- Co1 Ga1 Mn1(100) surface [#107], film thickness 5.9 Å: HSE06 density of states within about 0.2 eV of the Fermi energy 0.276 states/eV per atom, near-E<sub>F</sub> spin polarization 13.79 %, largest local spin magnetic moment μ<sub>spin</sub> 4.136 Bohr magnetons
- Ag7 In3(100) surface [#12], film thickness 14.6 Å: r²SCAN ⟨d<sub>NN</sub>⟩ 2.894 Å, film thickness measured between the outermost atomic centers 13.39 Å, shortest interatomic distance d<sub>min</sub> 2.815 Å
- Na5 Np1 O6 [#12], substitutional nitrogen impurity at the oxygen site (NO) (site 1 of 2), site fraction 1/18: HSE06 calculated HOMO-LUMO energy gap ΔE<sub>HL</sub> 1.613 eV, net spin magnetization integrated over the cell 1 Bohr magnetons, largest local spin magnetic moment μ<sub>spin</sub> 0.490 Bohr magnetons
- Cu1 Se1 Tl1 [#129], neutral thallium monovacancy (VTl), pure-element reservoirs, 24-atom supercell: r2SCAN+rVV10 E<sub>f</sub> 0.5 eV